Simulation summary

In the lab, unstrained TiO2 (anatase, I41/amd) shows an electron mass of 1 m_e (approximate). At the GFN1-xTB (tight binding) level, TiO2 [P3221] (-0.8% uniaxial strain along [1-100]) shows a mean electron effective mass of 2.04 electron masses.

According to GFN1-xTB (tight binding), AgCuHgI<sub>4</sub> [P222] (remark: doubtful) has a mean electron effective mass of 0.27 electron masses.

According to LAK, TiSi<sub>3</sub>O<sub>8</sub> [C2/m] (remark: doubtful) has a mean electron effective mass of 2.73 electron masses.

According to PBE, Ge<sub>3</sub>SiO<sub>8</sub> [Cmmm] (biaxially strained by +1.5% in the (001) plane) has a mean electron effective mass of 0.25 electron masses.